DFT results

Task: estimate the optB88-vdW//rev-vdW-DF2 result for Ta(CH3)* → Ta(CH2)* + H* on the Si-terminated TaSi2(10-12) surface (remark: the same calculation in rev-vdW-DF2 missed its lab check; the barrier may be too low, as DFT didn't follow the whole path).
Answer: forward activation barrier from the adsorbed reactant 1.05 eV

Q: What does ωB97M-V//ωB97X-D3(BJ) give for gaseous AlH(OMe)2 (name: hydridodimethoxoaluminium) (remark: the ion is at best metastable)?
A: The contribution of aluminum 3p atomic orbitals to the molecular orbital holding the excess electron in the relaxed anion is 50 %, the contribution of aluminum 3s atomic orbitals to the molecular orbital holding the excess electron in the relaxed anion is 21 %, the contribution of oxygen 2p atomic orbitals to the molecular orbital holding the excess electron in the relaxed anion is 9 %, the contribution of hydrogen 1s atomic orbitals to the molecular orbital holding the excess electron in the relaxed anion is 6 %, the share of the attached electron's orbital in the relaxed anion not accounted for by the isolated atoms' occupied shells is 12 % and the RMS radius of the excess-electron orbital in the relaxed anion is 2.2 angstrom.

Task: estimate the ωB97M-V/C-PCM//B3LYP-D4 result for the etch reaction of GeH2(GeH3)-GeH3 with N(CH3)4⁺/OH⁻ (germanium cluster model, Ge-Ge bond breaking, aqueous) (3 further explicit waters, etchant at 1 mol/L, its parts already together, direct path with no adduct) (remark: this method missed its lab check).
Answer: G(reactant complex) − G(separated reactants) at 25 °C 36.4 kJ mol⁻¹, free energy at 25 °C of the bond-cleaved intermediate with a new group on the centre, relative to the isolated reactants 72.7 kJ mol⁻¹, Gibbs free energy of the second transition state (H transfer) relative to the separated reactants at 25 °C 94.0 kJ mol⁻¹ and product-complex free energy at 25 °C, referenced to the free reactants 36.0 kJ mol⁻¹

Task: estimate the PBEsol ΔSCF on HSE06 geometries result for a Si atom (bonded to 3 Si at 2.33 to 2.36 Å; 0.0 Å from the defect's centre; 0.4 Å into the Si from the Si/SiO2 interface at the channel's upper face) at a Si dangling bond (backed by three Si, a centre of the Pb family) (charge -1; 0.4 Å into the Si from the Si/SiO2 interface at the channel's upper face) in a stack of HfO2/SiO2 on Si(110) (remark: atoms' shifts narrowly missed their lab check; one small model of the interface; the frozen core made Si's shifts 12% too large in test molecules).
Answer: defect-induced shift in the Si 2p binding energy of the same atom -1.21 eV, Si 2p chemical shift due to initial-state effects, relative to the same atom in the defect-free system -0.95 eV and final-state term of ΔE_B(Si 2p) relative to the same atom in the defect-free model -0.26 eV